Calculated properties

ZrV3 (P4/nmm) was studied in AM05, where its density of states N(E) averaged over approximately E<sub>F</sub> ± 0.2 eV equals 1.462 states/eV per atom.
Al<sub>5</sub>As<sub>2</sub>N<sub>2</sub>P (#160) was studied in MS0, where its density of states N(E) averaged over approximately E<sub>F</sub> ± 0.2 eV equals 0.035 states/eV per atom.
K3NaAu2As2 (Pm) was studied in PBEsol, where its lowest optical phonon frequency at Γ (imaginary shown as negative) equals 44.70 cm^-1.
C3H9ISn (P21/m) (at 1.5 GPa) was studied in HSE06+D3(BJ) (remark: without LO-TO splitting), where its highest phonon wavenumber at q = 0 (without LO–TO splitting) equals 3212 cm^-1.